- elementary step CHCHCHCCH* + * → CHCHCH* + CHC* on Al-terminated NiAl(100): harmonic transition-state theory on optB88-vdW//rev-vdW-DF2 (remark: the same calculation in rev-vdW-DF2 missed its lab check on barriers) log10 of the forward rate constant in s⁻¹ (200 °C) -2.1, log10 of the forward rate constant in s⁻¹ (300 °C) 0.5, log10 of the forward rate constant in s⁻¹ (400 °C) 2.4, log10 of the backward rate constant in s⁻¹ (300 °C, per site at unit coverages) -1.5
- hexagonal La<sub>2</sub>O<sub>3</sub>, pair made of Y at the La position and Si at the La position (Y<sub>La</sub>–Si<sub>La</sub>), charge 0, spin 1/2, about Cs symmetry, nucleus: La with 7 O at 2.37 to 2.83 Å, 5.2 Å from the atom with the most spin: PBEsol on HSE06 geometries (remark: this charge is never the stable one; the isotropic part lacks core polarization) isotropic ¹³⁹La hyperfine coupling a -1.04 MHz, axial ¹³⁹La hyperfine coupling b (A∥ = a + 2b) 3.72 MHz
- clean m-ZrO<sub>2</sub>(-111), surface O atom (bonded to 3 Zr, and to Zr of the adsorbate; 0.3 Å below the adsorbate-free surface's top heavy atom) beside intact adsorbed ZrCp(NMe2)3, surface coverage 0.75 nm⁻²: r2SCAN on r2SCAN+rVV10 geometries Bader charge of O (ground state) -1.35 e, Bader charge of O (with the core hole, counting its charge) -0.84 e
- loss of H⁺ from the neutral complex [Cd(C<sub>2</sub>H<sub>6</sub>O<sub>7</sub>P<sub>2</sub>)(H<sub>2</sub>O)<sub>4</sub>] to give [Cd(C<sub>2</sub>H<sub>5</sub>O<sub>7</sub>P<sub>2</sub>)(H<sub>2</sub>O)<sub>4</sub>]⁻ in water, ligand, in any protonation state: 1-hydroxyethane-1,1-diphosphonate: LC-ωPBE-D3(BJ)/SMD//B3LYP-D4 with no outer waters and a literature proton hydration energy (remark: the same calculation in ωB97M-V/SMD missed its lab check; the method's mean absolute error on like measurements is 4.1 log units) pKa at 25 °C 7.9
- molybdenite (MoS<sub>2</sub>) in P6<sub>3</sub>/mmc, pair made of Re at the Mo position and C at the S position (Re<sub>Mo</sub>–C<sub>S</sub>), 2H polytype, at the measured lattice, charge +1, Cs symmetry, local vibrational mode: the highest of 3: PBEsol harmonic wavenumber 629 cm-1
- Zn/Zr co-substituted wurtzite GaN with cation-site fractions of 8.33% Zn and 8.33% Zr, film orientation (0001), +2% biaxial strain, Ga<sub>40</sub>Zn<sub>4</sub>Zr<sub>4</sub>N<sub>48</sub> simulation cell, one quasi-random structure: PBEsol (remark: not checked against measurements) electromechanical coupling kt² 5.7 %
- Mo(N(CH<sub>3</sub>)<sub>2</sub>)4(ads) → Mo(CH<sub>3</sub>NCH<sub>2</sub>)(N(CH<sub>3</sub>)<sub>2</sub>)3(ads) + H(ads) on the Mo(321) surface precovered with 6.6 CO per nm², surface cell area 1.67 nm²: harmonic transition-state theory on RPBE//rev-vdW-DF2 (remark: the layer rearranges into a higher form than its reference, and a lower one may exist; may be too fast, as any rise to the separated fragments isn't counted; the reactant is unbound in this method, so this means little) log10 of the forward rate constant in s⁻¹ (200 °C) 6.8, log10 of the forward rate constant in s⁻¹ (300 °C) 7.9, log10 of the forward rate constant in s⁻¹ (400 °C) 8.7
- amorphous phase of In-Ga-Zn-O with 3:1:1 cation stoichiometry, Zn atom (bonded to 4 O; 2.70 Å from the defect) at interstitial H (charge -1; as H on metal; nearest metals In at 1.9 Å, In at 2.0 Å, Zn at 2.7 Å, Ga at 2.9 Å and In at 3.4 Å): r2SCAN (remark: such values missed their lab check; a learned potential made the glass; usually not the lowest form at this charge) quadrupole coupling C_Q of ⁶⁷Zn 26.6 MHz, field-gradient asymmetry η 0.80
- wurtzite BeO in P63mc, Nb on Be's site: G0W0@r2SCAN + r2SCAN relaxation energies (remark: less sure for a partly filled d or f shell; an unsure finite-size correction; a charge may not be stable; the host's gap may be too narrow; not converged with the cell's size; not checked against measurements) transition level above valence band (-2/-3) 9.53 eV
- Mo<sub>2</sub>C in Pbcn, N bound to the C vacancy, N coordinated by 6 Mo: r2SCAN shortest N-Mo distance 2.10 Å, distance of N from the nearest ideal C site (a vacated one) 0.01 Å
- Si–H bond cleavage in the silicon cluster model Si(SiH<sub>3</sub>)<sub>2</sub>(OH)-H by OH⁻ in aqueous solution, plus 3 explicit H2O, etchant conc. 1 M, proceeding associatively: ωB97M-V/SMD//B3LYP-D4 (remark: this method missed its lab check; the change with temperature is unreliable; rough, as its top isn't a saddle) log10 of the Eyring rate per bond in s⁻¹ (80 °C, 1 mol/L of etchant) 5.2
- polar-face SiO<sub>2</sub>/4H-SiC structure with one Si atom near the interface replaced by Al, 1.3 Å into the amorphous SiO2 from interface 2, the C face, (000-1), of 4H-SiC against SiO2, at a site bonded to 1 C + 3 O: HSE06 (remark: one site in one model) net spin moment (charge state +1) 0.00 μB, length of the Al atom's shortest bond, to O (charge state +1) 1.634 Å, intrinsic atomic orbital (IAO) charge of the Al atom (charge state +1) 1.48 e
- As replacing Ga near the interface between an Al<sub>2</sub>O<sub>3</sub> overlayer and cation-terminated In<sub>0.5</sub>Ga<sub>0.5</sub>As(001), 9.3 Å into the In0.5Ga0.5As from interface 2, the lower cation-terminated (001) face of In0.5Ga0.5As against Al2O3, at a site bonded to 4 As: HISS (remark: one site in one model; the same calculation in HSE06 missed its lab check) transition level above valence band of In0.5Ga0.5As (+2/+1) 0.28 eV, transition level above valence band of In0.5Ga0.5As (+1/0) 0.62 eV
- freestanding rutile-type GeO<sub>2</sub> (P42/mnm) nanosheet with (110) faces and a thickness of 6 cation layers, clean surface, 2×1 supercell: r2SCAN+rVV10 (remark: not checked against measurements; the k-mesh can miss a band edge) ionisation energy (mean of both faces) 8.20 eV, electron affinity (mean of both faces) 6.05 eV, computed band gap (counting any surface states) 2.15 eV
- Ru_N in free-standing monolayer h-BN: HSE06 (remark: such values missed their lab check) transition level above valence band (+1/0) 0.82 eV, transition level relative to the vacuum level (+1/0) -5.75 eV, transition level above valence band (0/-1) 3.85 eV, transition level relative to the vacuum level (0/-1) -2.71 eV
- amorphous InGaZnO<sub>4</sub> with a low mass density of 5.53 g cm⁻³, O atom (neighbours Ga at 1.98 Å (which has 5 O), In at 2.08 Å (5 O), In at 2.24 Å (6 O), Zn at 2.30 Å (5 O)), defect-free quenched configuration #7, spectral broadening 1 eV, measured ZnO peak used as the energy calibration standard: LAK with a full core hole on r2SCAN geometries (remark: such values missed their lab check; a learned potential made the glass) onset of the O K-edge absorption (where the cross-section reaches 0.25 Mb) 531.65 eV, centroid of the O K-edge absorption (over 528 to 548 eV) 538.14 eV, peak energy of the O K-edge absorption (the only peak) 534.4 eV
- amorphous phase of In-Ga-Zn-O with 1:3:6 cation stoichiometry, O atom (bonded to 1 Ga and 3 Zn; 3.44 Å from the defect) at an O vacancy (charge +2; the missing O was bonded to 2 Ga and 1 Zn; nearest metals Ga at 1.8 Å, Zn at 1.9 Å, Ga at 2.7 Å, In at 3.1 Å and Zn at 3.1 Å): HSE06 on r2SCAN geometries (remark: such values missed their lab check; a learned potential made the glass) quadrupole coupling C_Q of ¹⁷O -2.66 MHz
- AlH(N(CH3)3) adsorbed on Al-terminated Ni2Al3(10-11): rev-vdW-DF2 net Bader charge on the adsorbate -0.31 e, work function change on adsorption (one adsorbate per 1.21 nm²) -1.33 eV, highest harmonic wavenumber of the adsorbate 3038 cm-1
- Si/Ti-terminated Ti<sub>5</sub>Si<sub>3</sub>(0001) with one Ti atom 0.2 Å below the surface replaced by Ge: rev-vdW-DF2 (remark: a whole plane shifted sideways, so it may depend on the slab's size) height of Ge above the clean surface's top atoms -0.33 Å, displacement of Ge from the lattice site 0.31 Å, distance from Ge to the nearest Ti 2.76 Å, distance from Ge to the nearest Si 2.76 Å, Bader charge of Ge -0.65 e, largest displacement of a host atom 0.36 Å
- (111) surface of diamond covered with hydrogen except at the reaction site, reaction NH3(g) → NH2* + H* (dissociative adsorption) at two neighbouring top atoms (bare C and bare C), 0.88 nm² surface cell: ωB97M-V//r2SCAN+rVV10 (remark: r2SCAN+rVV10 missed its lab check on barriers; a spin crossing wasn't calculated; its electronic state is in doubt) activation barrier (from the adsorbed state) 0.72 eV, reverse barrier 4.19 eV
- Cu(111) (clean surface), N atom (bonded to 2 C and Zr; N-C 1.45 to 1.46 Å, N-Zr 2.08 Å) of intact adsorbed Zr(NEtMe)4, surface coverage 0.67 nm⁻²: r2SCAN on r2SCAN+rVV10 geometries Bader charge of N (ground state) -1.26 e
- the reaction CH3OH* + F* → CH3O* + HF* on Ir(211) precovered with 12.8 F per nm², 1.09 nm² cell: r2SCAN+rVV10//rev-vdW-DF2 (remark: not checked against measurements; the layer rearranges into a higher form than its reference, and a lower one may exist; an adsorbed state may be short-lived) reaction energy (each species adsorbed separately) -0.38 eV
- ZrC in Fm-3m, stretched along [110], otherwise unconstrained: r2SCAN (remark: past the first instability in r2SCAN) transverse strain (along [001], at 30% tensile strain) -5.3 %, transverse strain (along [001], at 32.5% tensile strain) -5.5 %, transverse strain (along [001], at 35% tensile strain) -5.8 %, transverse strain (along [001], at 37.5% tensile strain) -5.9 %
- ordered AlSb<sub>0.75</sub>As<sub>0.25</sub> in P-43m, Cu at the Al position (Cu<sub>Al</sub>), alloy with ordered site occupancies: r2SCAN+rVV10 Bader charge of the Cu atom (defect charge -2) 0.05 e
- V_As near the Al<sub>2</sub>O<sub>3</sub>/As-terminated GaAs(001) interface, 9.4 Å into the GaAs from interface 1, the upper As-terminated (001) face of GaAs against Al2O3, at a site bonded to 4 Ga: r2SCAN (remark: one site in one model; shallow levels aren't counted; the defect moves or rebonds away from this site) stable charge with the Fermi level at the VBM of GaAs 1 e, stable charge with the Fermi level at the CBM of GaAs -3 e
- gas-phase protolysis ScCp2Cl + N2H4 → Sc(NH2NH)CpCl + CpH: r2SCAN-D4//ωB97X-D3(BJ) (remark: the same calculation in ωB97M-V missed its lab check on activation energies; the saddle lies below the separated products) activation enthalpy at 298 K (from separated reactants, singlet path) 23.0 kJ/mol
- second intermediate in the aqueous cleavage of the Si-O bond of SiF3-OZr(OH)3 (a cluster model of a silicate of Zr) by HF2⁻, 3 further explicit waters, etchant at 1 mol/L, associative path; at this point: adduct: B3LYP-D4/C-PCM Si-O distance (bond to the leaving group) 1.676 Å
- sapphire (Al<sub>2</sub>O<sub>3</sub>), pair made of an Al-site vacancy and Ga at the Al position (V<sub>Al</sub>–Ga<sub>Al</sub>), charge -2, spin 1/2, about C1 symmetry, nucleus: O with 4 Al at 1.86 to 2.04 Å, 2.48 Å from the atom with the most spin: r2SCAN on HSE06 geometries quadrupole coupling eQVzz/h of ¹⁷O -0.96 MHz, net spin on the atom (in its Voronoi cell) 0.136 electrons
- c-In<sub>2</sub>O<sub>3</sub>, Ir at the In position (Ir<sub>In</sub>), In site of S<sub>6</sub> symmetry, charge state +1, 1 unpaired electrons: r2SCAN displacement of Ir from the lattice site 0.00 Å
- ordered Hf<sub>0.5</sub>Zr<sub>0.5</sub>O<sub>2</sub> in Pc, pair made of Ti at the Hf position and Al at the Hf position (Ti<sub>Hf</sub>–Al<sub>Hf</sub>), polar orthorhombic phase, Hf and Zr in alternate (001) planes, charge -1, atom: Al with 6 O at 1.89 to 2.15 Å, part of the defect: HSE06 ΔSCF on r2SCAN geometries (remark: such values missed their lab check, which had only other elements) core-level Al 2p binding-energy shift (relative to Al on Hf's site at charge -1) -0.13 eV
- amorphous HfO2 with 6.7 OH per nm², band of the O-H stretch of OH bonded to two Hf (the higher in wavenumber of 2 such; one mode per cell) at the reacting site after the step O-HfCl3* + H2O → O-HfCl2(OH)* + HCl (earlier: HfCl4 binds at O-H and loses Cl as HCl), 1.2 nm² cell: rev-vdW-DF2 (remark: not checked against measurements; one small patch, and a learned potential made the glass; the product may have lower forms) infrared intensity (per cell, field normal to the surface) 2.4 km/mol
- w-Al<sub>0.67</sub>Sc<sub>0.33</sub>N(0001) capacitor (Ni(111) electrodes, shorted, V = 0), MFM stack with abrupt interfaces, single-domain FE of 8 cation layers, lower-fraction cation in ordered zigzag chains, FCC nickel strained to the FE lattice: r2SCAN+rVV10 (remark: not checked against measurements) out-of-plane electric field in the film (negative if it opposes the polarization) 0.4 MV/cm